Simulation summary

Task: estimate the vdW-DF result for LiPtIn2 [Fm-3m] (remark: without LO-TO splitting).
Answer: top optical phonon 275 cm-1

Q: What does DFT (r2SCAN) give for InAlBP3 [Cm] (remark: without LO-TO splitting)?
A: The top optical phonon is 679 cm-1.

Q: What does DFT-PBEsol give for Mg5TiGa2 [C222, orthorhombic] (remark: without LO-TO splitting)?
A: The top optical phonon is 302 cm-1.

Task: estimate the WC result for CuIn2PSe2 [I-4m2] (at 8 GPa) (remark: without LO-TO splitting).
Answer: top optical phonon 353 cm-1

Task: estimate the DFT-PBEsol result for VAu3 [Pm-3m, cubic] (remark: without LO-TO splitting).
Answer: top optical phonon 174 cm-1

Task: estimate the DFT-PBEsol result for B-Ta2O5 [C2/c, monoclinic] (remark: without LO-TO splitting).
Answer: top optical phonon 944 cm-1

Q: What does DFT (r2SCAN) give for Sb2O5 [Fdd2] (-1% biaxial strain in the (001) plane) (remark: without LO-TO splitting)?
A: The top optical phonon is 902 cm-1.

Task: estimate the hybrid DFT (HSE06) result for In2MnZnF6 [Fm-3m, cubic] (-1% biaxial strain in the (110) plane) (remark: without LO-TO splitting).
Answer: top optical phonon 471 cm-1

Q: What does DFT (r2SCAN) give for Pt6GaSb [Fm-3m, cubic] (remark: without LO-TO splitting)?
A: The top optical phonon is 193 cm-1.

Q: What does DFT (r2SCAN) give for Ba2RuTaO6 [Fm-3m, cubic] (remark: without LO-TO splitting)?
A: The top optical phonon is 787 cm-1.

Q: What does PET-OMat-S (machine-learned potential) give for In4N3As [P3m1, trigonal] (-3.6% uniaxial strain along [0001]) (remark: without LO-TO splitting)?
A: The top optical phonon is 519 cm-1.

Task: estimate the DFT (r2SCAN) result for Ba2AuO2Cl [R-3m, rhombohedral] (+2% biaxial strain in the (11-20) plane, other dimensions held) (remark: without LO-TO splitting).
Answer: top optical phonon 577 cm-1

Q: What does DFT-PBEsol give for Zn2HgSe2Te [Cm, monoclinic] (+0.75% shear strain between [100] and [010]) (remark: without LO-TO splitting)?
A: The top optical phonon is 209 cm-1.

Task: estimate the PET-OMAD-S (machine-learned potential) result for Ta3TiC2Sn2 [P3m1, trigonal] (remark: without LO-TO splitting).
Answer: top optical phonon 659 cm-1

Task: estimate the DFT (r2SCAN) result for LiGaSSe [I212121, orthorhombic] (-3% biaxial strain in the (010) plane) (remark: without LO-TO splitting).
Answer: top optical phonon 385 cm-1

Q: What does hybrid DFT (HSE06) give for YIrP2 [I-4m2, tetragonal] (remark: without LO-TO splitting)?
A: The top optical phonon is 389 cm-1.